DFT results

## La3SnP4 (Pm-3m)
r2SCAN results
mean atomic volume: 26.9 A^3/atom